Within r2SCAN meta-GGA, orthorhombic CrRh5 (Cmmm) is found to have a shear modulus G of 152 GPa, a Young's modulus of 376 GPa, a Poisson ratio of 0.24, a density of 11.5 g/cm³, a hydrostatic bulk modulus of 241 GPa and an elastic anisotropy index Aᵁ of 0.37.

Within r2SCAN meta-GGA, orthorhombic HfGa (Pbcm) is found to have a N(E_F) with SOC of 0.41 per eV per atom.

Within r2SCAN+rVV10, orthorhombic C12H12Br2CdN4O6 (Fdd2) is found to have an occupation n_4d per Cd atom of 10, a barycentre of the filled part of the Cd 4d band referenced to the valence band edge E_v of -6.75 eV, an occupation n_2p per C atom of 2.7, a barycentre of the filled part of the C 2p band referenced to the valence band edge E_v of -5.00 eV, an occupation n_2p per O atom of 4.4 and a barycentre of the filled part of the O 2p band referenced to the valence band edge E_v of -3.26 eV.

Ca3CdN (Pm-3m) was studied in HSE06 hybrid DFT, where its calculated energy gap equals 0.5 eV.

Within r2SCAN meta-GGA, rhombohedral ordered Sr0.5Ca0.5La (R3m) is found to have an enthalpy of formation of 0.0 eV/atom.

monoclinic BaSrTaN3 (C2/c) was studied in r2SCAN with spin–orbit coupling, where its magnitude of the valence-band spin splitting equals 0.00 meV, its valence-band spin-splitting strength α_v equals 0.00 eV Å, its conduction-band spin splitting equals 0.00 meV and its CB spin-splitting coefficient α equals 0.00 eV Å.

Within r2SCAN+rVV10, tetragonal CuHg2GaTe4 (I-4) is found to have a shear modulus G of 19.1 GPa, a Young's modulus of 50.9 GPa, a Poisson ratio of 0.33, a density of 7.11 g/cm³, a hydrostatic bulk modulus of 49.7 GPa and an elastic anisotropy index Aᵁ of 0.93.

Within r2SCAN+rVV10, monoclinic Tl3Ho2ScSe6 (C2/m) is found to have an out-of-plane hole effective mass (⊥ ab) of 0.15 mₑ, a m_h* along a of 0.47 mₑ and a m_h* along b of 0.47 mₑ.

Within r2SCAN meta-GGA, triclinic TaPd7Pt4 (P-1) is found to have a Fermi-level DOS projected onto Ta 5d orbitals (per eV per Ta atom) of 0.27, a Fermi-level DOS projected onto Pd 4d orbitals (per eV per Pd atom) of 0.80 and a Fermi-level DOS projected onto Pt 5d orbitals (per eV per Pt atom) of 1.16.

monoclinic YbSiO2(OH)2 (P21/c) was studied in r2SCAN+rVV10, where its enthalpy of formation equals -2.4 eV/atom.

Within r2SCAN+rVV10, orthorhombic tungsten difluoride dioxide (WO2F2) (Cmcm) is found to have an elastic modulus c44 of 30.7 GPa, an elastic modulus c55 of 33.0 GPa and an elastic modulus c66 of 51.8 GPa.

Within r2SCAN+rVV10, orthorhombic silver aluminium telluride (AgAlTe2) (Pmn21) is found to have an electron effective mass m_e* along the a direction of 0.11 mₑ, an electron effective mass along the c axis of 0.19 mₑ and an effective electron mass in the b direction of 0.29 mₑ.

tetragonal Li2VPN4 (I-4) was studied in HSE06 hybrid DFT, where its calculated minimum direct energy gap equals 3.24 eV and its calculated band gap in the presence of spin-orbit coupling equals 2.94 eV.

Within r2SCAN+U, K2NaMoO4 (I-4) is found to have an electron density-of-states effective mass of 4.7 mₑ, a CB effective density of states at 300 K of 2.5e+20 cm⁻³, an E(next same-spin CB) − E(lowest CB) of 0.08 eV, an effective mass of holes of 9.8 mₑ, a valence-band density-of-states effective mass of 9.0 mₑ and a valence-band effective DOS at 300 K of 6.8e+20 cm⁻³.

cubic ScCoPdIn (F-43m) was studied in r2SCAN with spin–orbit coupling, where its m_L(Co) with spins along the c direction equals 0.058 μB, its m_L(Pd) with spins along the c direction equals 0.010 μB, its μ_orb of Co (spins ∥ a) equals 0.062 μB and its μ_orb of Pd (spins ∥ a) equals 0.002 μB.

Within r2SCAN meta-GGA, CaLaPt2Ga2 (P-3m1) is found to have a calculated band gap in the presence of spin-orbit coupling of 0.00 eV.